Relaxed structures from a DFT study of these cases:
- Si(NCO)4 adsorbed on amorphous Si3N4 with 4.3 NH2 and 4.3 NH per nm²
- the reaction N-H* + Si(NCO)4 → N-Si(NCO)3* + HNCO on amorphous Si3N4 with 4.3 NH2 and 4.3 NH per nm²
- the reaction Si(NCO)4 → SiC4N4O4* (in which the surface's Si-N bond parts) on amorphous Si3N4 with 4.3 NH2 and 4.3 NH per nm²

They can include metastable forms and reference structures, such as a clean host or a free molecule. Learned potentials proposed many of the starting structures, and made any amorphous part.

A slab (C3H27N49O3Si32), relaxed in r2SCAN+rVV10 with the first 39 atoms held:
114
Lattice="10.7284 0 0 0.5929 10.8538 0 0 0 30" pbc="T T F"
H 2.188 4.547 6
H 5.754 2.33 6.18
H 10.494 4.26 6.169
H 3.997 7.335 6.398
H 6.981 8.052 6.418
H 3.483 2.948 6.589
H 6.258 10.457 6.727
H 5.228 4.858 6.786
Si 1.007 4.578 6.898
H 1.956 8.568 7.009
H 10.335 1.802 7.178
N 3.734 6.919 7.282
Si 5.192 1.868 7.478
N 3.711 2.662 7.536
N 8.811 6.255 7.483
H 2.967 10.382 7.474
N 5.474 0.144 7.553
H 8.732 0.884 7.606
H 11.187 8.916 7.608
N 0.959 6.191 7.706
Si 7.428 7.49 7.714
N 8.138 0.096 7.828
Si 4.791 5.75 7.882
Si 2.231 7.385 7.867
N 10.335 8.554 8.019
N 1.193 3.546 8.276
Si 10.277 6.88 8.401
N 3.258 10.443 8.433
Si 10.619 2.415 8.501
N 6.178 6.616 8.522
Si 6.696 0.455 8.708
N 6.376 2.136 8.84
Si 2.89 3.427 8.774
Si 9.291 9.658 8.783
Si 8.696 4.95 8.914
N 7.897 8.588 8.904
N 9.094 3.269 8.985
N 3.942 4.813 9.137
N 2.371 7.853 9.543
Si 2.258 0.797 9.613
N 0.538 1.136 9.551
Si 3.483 9.261 9.635
Si 7.497 3.029 9.84
N 9.794 5.97 9.786
N 7.275 4.741 9.894
N 3.074 2.26 9.999
N 4.983 8.653 10.042
Si 6.647 8.912 10.041
Si 6.422 6.2 10.219
N 7.095 10.53 10.347
N 9.636 10.531 10.312
Si 3.917 5.087 10.825
N 3.408 10.56 10.814
Si 10.521 0.274 10.884
Si 1.966 7.05 11.099
N 7.029 7.591 11.105
N 5.003 6.28 11.231
N 2.289 5.33 11.274
Si 10.021 5.748 11.446
N 7.79 2.455 11.457
Si 8.416 10.35 11.51
Si 3.645 2.445 11.629
N 4.624 3.787 11.609
Si 4.719 7.931 11.638
N 0.959 9.667 11.561
N 10.509 4.113 11.789
N 11.107 7.053 11.75
N 3.033 7.979 12.145
N 4.738 1.262 12.239
N 10.486 1.349 12.261
Si 9.44 2.764 12.277
Si 4.381 10.7 12.256
Si 1.426 4.234 12.38
Si 10.614 8.577 12.374
N 8.943 8.866 12.36
Si 6.455 1.781 12.549
H 5.096 4.006 12.484
N 8.732 6.036 12.533
N 2.207 2.684 12.585
Si 7.89 7.509 12.575
N 5.264 9.261 12.656
Si 2.142 9.364 12.779
N 7.391 0.397 12.902
H 8.511 5.289 13.181
Si 1.262 1.369 13.255
N 2.941 10.8 13.321
H 5.191 9.078 13.653
H 7.85 10.686 13.727
N 6.202 2.903 13.814
N 0.863 8.77 13.84
N 9.072 3.216 13.902
N 1.33 4.861 13.991
H 1.106 5.846 14.075
N 7.028 7.448 14.055
H 7.004 3.385 14.196
H 9.774 3.82 14.318
H 5.496 2.696 14.504
H 8.787 2.501 14.56
H 2.128 4.659 14.579
H 6.75 8.262 14.576
H 7.258 6.693 14.686
N 0.804 1.516 14.897
H 0.255 2.306 15.199
Si 0.685 8.687 15.487
H 1.547 1.33 15.557
O 4.534 9.119 15.905
C 9.9 6.394 16.019
N 10.81 7.172 16.012
C 3.376 9.008 16.044
C 9.156 0.003 16.083
O 8.532 0.994 16.084
O 9.046 5.594 16.06
N 10.323 9.81 16.162
N 2.203 8.89 16.26

A slab (C4H28N50O4Si32), relaxed in r2SCAN+rVV10 with the first 39 atoms held:
118
Lattice="10.7284 0 0 0.5929 10.8538 0 0 0 30" pbc="T T F"
H 2.188 4.547 6
H 5.754 2.33 6.18
H 10.494 4.26 6.169
H 3.997 7.335 6.398
H 6.981 8.052 6.418
H 3.483 2.948 6.589
H 6.258 10.457 6.727
H 5.228 4.858 6.786
Si 1.007 4.578 6.898
H 1.956 8.568 7.009
H 10.335 1.802 7.178
N 3.734 6.919 7.282
Si 5.192 1.868 7.478
N 3.711 2.662 7.536
N 8.811 6.255 7.483
H 2.967 10.382 7.474
N 5.474 0.144 7.553
H 8.732 0.884 7.606
H 11.187 8.916 7.608
N 0.959 6.191 7.706
Si 7.428 7.49 7.714
N 8.138 0.096 7.828
Si 4.791 5.75 7.882
Si 2.231 7.385 7.867
N 10.335 8.554 8.019
N 1.193 3.546 8.276
Si 10.277 6.88 8.401
N 3.258 10.443 8.433
Si 10.619 2.415 8.501
N 6.178 6.616 8.522
Si 6.696 0.455 8.708
N 6.376 2.136 8.84
Si 2.89 3.427 8.774
Si 9.291 9.658 8.783
Si 8.696 4.95 8.914
N 7.897 8.588 8.904
N 9.094 3.269 8.985
N 3.942 4.813 9.137
N 2.371 7.853 9.543
Si 2.264 0.795 9.618
N 0.542 1.141 9.561
Si 3.486 9.261 9.63
Si 7.496 3.029 9.84
N 9.799 5.964 9.783
N 7.276 4.743 9.895
N 3.078 2.262 10.001
N 4.98 8.625 9.997
Si 6.637 8.921 10.038
Si 6.422 6.201 10.216
N 7.102 10.533 10.344
N 9.646 10.527 10.31
Si 3.924 5.088 10.825
N 3.429 10.558 10.81
Si 10.526 0.273 10.895
Si 1.971 7.059 11.1
N 7.02 7.597 11.11
N 5.011 6.279 11.243
N 2.301 5.335 11.283
Si 10.033 5.746 11.439
N 7.791 2.459 11.458
Si 8.427 10.343 11.506
Si 3.66 2.446 11.626
N 4.644 3.786 11.596
Si 4.713 7.94 11.616
N 0.967 9.684 11.599
N 0.385 7.049 11.748
N 10.518 4.115 11.811
N 3.038 7.987 12.14
N 4.741 1.264 12.25
N 10.485 1.354 12.272
Si 9.433 2.768 12.276
Si 4.374 10.705 12.27
Si 1.438 4.243 12.381
Si 10.64 8.574 12.397
N 8.967 8.865 12.351
H 5.101 4.012 12.475
N 8.734 6.034 12.513
Si 7.926 7.52 12.544
Si 6.453 1.775 12.552
N 2.232 2.705 12.59
N 5.244 9.272 12.605
Si 2.144 9.362 12.825
N 7.384 0.383 12.894
H 8.545 5.312 13.199
Si 1.275 1.408 13.252
N 2.931 10.828 13.317
H 5.836 9.141 13.418
N 6.21 2.876 13.829
H 7.952 10.713 13.756
N 9.028 3.25 13.899
N 0.855 8.789 13.856
N 1.347 4.863 14.008
N 7.074 7.673 14.047
H 0.937 5.787 14.074
H 6.945 3.478 14.16
H 6.467 6.906 14.312
H 5.423 2.776 14.45
H 9.839 3.659 14.353
H 8.646 2.528 14.498
H 2.244 4.878 14.481
H 0.989 8.063 14.545
O 4.34 6.284 14.811
H 7.678 7.896 14.829
N 0.853 1.776 14.883
H 10.624 1.575 15.131
H 1.068 2.731 15.147
C 3.896 7.288 15.215
N 3.42 8.32 15.591
O 3.775 2.133 15.662
C 3.513 1.076 16.077
O 10.064 10.6 16.06
C 11.097 10.176 16.393
N 3.348 0 16.582
Si 3.045 9.452 16.801
N 1.383 9.713 16.841
N 3.514 8.8 18.29
C 3.21 8.231 19.304
O 2.982 7.681 20.303

A slab (H28N46Si31), relaxed in r2SCAN+rVV10 with the first 39 atoms held:
105
Lattice="10.7284 0 0 0.5929 10.8538 0 0 0 30" pbc="T T F"
H 2.188 4.547 6
H 5.754 2.33 6.18
H 10.494 4.26 6.169
H 3.997 7.335 6.398
H 6.981 8.052 6.418
H 3.483 2.948 6.589
H 6.258 10.457 6.727
H 5.228 4.858 6.786
Si 1.007 4.578 6.898
H 1.956 8.568 7.009
H 10.335 1.802 7.178
N 3.734 6.919 7.282
Si 5.192 1.868 7.478
N 3.711 2.662 7.536
N 8.811 6.255 7.483
H 2.967 10.382 7.474
N 5.474 0.144 7.553
H 8.732 0.884 7.606
H 11.187 8.916 7.608
N 0.959 6.191 7.706
Si 7.428 7.49 7.714
N 8.138 0.096 7.828
Si 4.791 5.75 7.882
Si 2.231 7.385 7.867
N 10.335 8.554 8.019
N 1.193 3.546 8.276
Si 10.277 6.88 8.401
N 3.258 10.443 8.433
Si 10.619 2.415 8.501
N 6.178 6.616 8.522
Si 6.696 0.455 8.708
N 6.376 2.136 8.84
Si 2.89 3.427 8.774
Si 9.291 9.658 8.783
Si 8.696 4.95 8.914
N 7.897 8.588 8.904
N 9.094 3.269 8.985
N 3.942 4.813 9.137
N 2.371 7.853 9.543
Si 2.262 0.795 9.617
N 0.54 1.138 9.561
Si 3.485 9.262 9.629
Si 7.499 3.027 9.84
N 9.797 5.967 9.783
N 7.277 4.74 9.897
N 3.078 2.261 9.998
N 4.979 8.625 9.998
Si 6.638 8.917 10.04
Si 6.423 6.199 10.215
N 7.103 10.53 10.344
N 9.648 10.523 10.317
Si 3.923 5.092 10.825
N 3.427 10.559 10.807
Si 10.532 0.269 10.905
Si 1.964 7.064 11.103
N 7.036 7.588 11.097
N 5.012 6.283 11.249
N 2.299 5.339 11.284
Si 10.029 5.745 11.44
N 7.795 2.451 11.458
Si 8.426 10.339 11.509
Si 3.658 2.45 11.622
N 4.645 3.788 11.593
Si 4.7 7.944 11.613
N 0.962 9.672 11.606
N 10.511 4.111 11.794
N 11.107 7.047 11.759
N 3.033 7.986 12.145
N 4.74 1.268 12.246
N 10.506 1.353 12.279
Si 9.448 2.755 12.275
Si 4.374 10.704 12.267
Si 1.43 4.24 12.369
Si 10.634 8.572 12.42
N 8.956 8.861 12.373
Si 6.454 1.771 12.543
H 5.113 4.004 12.469
N 8.735 6.031 12.522
Si 7.915 7.511 12.542
N 2.228 2.712 12.58
N 5.263 9.276 12.584
Si 2.14 9.361 12.834
N 7.39 0.387 12.901
H 8.514 5.299 13.186
Si 1.307 1.403 13.276
N 2.938 10.814 13.316
H 5.748 9.114 13.459
H 7.857 10.666 13.722
N 6.211 2.89 13.819
N 9.055 3.212 13.912
N 0.856 8.805 13.874
N 1.302 4.849 14
N 7.024 7.626 14.032
H 0.943 5.795 14.059
H 7.019 3.36 14.205
H 6.386 6.865 14.237
H 9.84 3.718 14.313
H 8.852 2.424 14.517
H 5.481 2.699 14.488
H 2.165 4.802 14.528
H 0.967 8.132 14.618
H 7.608 7.778 14.844
N 1.019 1.78 14.915
H 0.784 2.727 15.168
H 0.574 1.097 15.509
